DFT results

We ran LDA on ordered AsSbSe$_{0.5}$Te$_{2.5}$ [Pm, No. 6] ((001) in-plane biaxial strain of -0.5%) (remark: doubtful: the k-points may have missed a band edge, or a crossing of bands) and found that its theoretical band gap is 0.21 eV.
When NbWMo$_{2}$S$_{8}$ [Pmm2, No. 25] is calculated with PBE+D3(BJ), the lattice constant a is 3.191 Å, the lattice constant b is 11.93 Å, the lattice constant c is 5.532 Å, the density is 5.719 g/cm³, the mean distance to the nearest neighbour is 2.408 Å and the shortest distance from S to its first shell of neighbours is 2.404 Å.
When CdB$_{2}$HfO$_{6}$ [R$\bar{3}$, No. 148] is calculated with HSE06@PBE, the theoretical smallest direct gap is 6.352 eV.
We ran PET-OMat-S (machine-learned potential) on ZrPtGe$_{2}$ [Pmc2$_{1}$, No. 26] (remark: without LO-TO splitting) and found that its highest zone-center phonon frequency is 235 cm-1.